Calculated properties

- iron silicide (Fe$_{9}$Si) (space group R$\bar{3}$m), (11$\bar{2}$6) surface plane: r2SCAN meta-GGA surface energy per unit area 2.58 J/m^2
- titanium nickel germanide (TiNiGe) (space group R3m), (01$\bar{1}$8) surface plane, no spin: r2SCAN meta-GGA surface energy per unit area 2.23 J/m^2
- lithium magnesium hydride (LiMgH$_{3}$) (space group R3c), (01$\bar{1}$2) surface plane: r2SCAN meta-GGA surface energy per unit area 0.73 J/m^2
- CdIn2SiAs4 (space group I-42m), (102) surface: r2SCAN+rVV10 surface energy per unit area 0.73 J/m^2
- zinc beryllium indium telluride (Zn$_{2}$BeIn$_{4}$Te$_{9}$) (space group C2), (10$\bar{3}$) surface plane: r2SCAN+rVV10 surface energy per unit area 0.47 J/m^2
- chromium thorium nitride (CrTh$_{2}$N$_{3}$) (space group Immm), (001) surface plane: r2SCAN meta-GGA surface energy per unit area 1.48 J/m^2
- fluorite-type nickel disilicide, (111) surface plane, no spin: r2SCAN meta-GGA surface energy per unit area 1.14 J/m^2
- KYO2 (space group R-3m), (0001) surface: r2SCAN+rVV10 surface energy per unit area 0.92 J/m^2
- intermetallic Sc$_{5}$Hf$_{3}$Ni$_{8}$ (space group Pm$\bar{3}$m), (110) surface plane, no spin: DFT (PBEsol) surface energy per unit area 1.57 J/m^2
- NdMo2O7 (space group Cmcm), (100) surface: r2SCAN meta-GGA surface energy per unit area 0.08 J/m^2
- hafnium tungsten antimonide (Hf$_{6}$WSb$_{2}$) (space group P$\bar{6}$2m), (21$\bar{3}$0) surface plane: r2SCAN meta-GGA surface energy per unit area 1.59 J/m^2
- vanadium manganese carbide (VMn$_{7}$C) (space group P4/mmm), (110) surface plane: r2SCAN meta-GGA surface energy per unit area 1.57 J/m^2
- intermetallic MnFe$_{2}$ (space group Cmcm), (100) surface plane: r2SCAN meta-GGA surface energy per unit area 1.85 J/m^2
- intermetallic CsAg (space group I4$_{1}$md), (102) surface plane: r2SCAN meta-GGA (remark: may be polar) surface energy per unit area 0.11 J/m^2
- thallous oxide (Tl$_{2}$O) (space group P$\bar{3}$m1), (0001) surface plane: r2SCAN+rVV10 surface energy per unit area 0.19 J/m^2
- Hf3O (space group R-3c), (11-26) surface: DFT (PBEsol) surface energy per unit area 2.25 J/m^2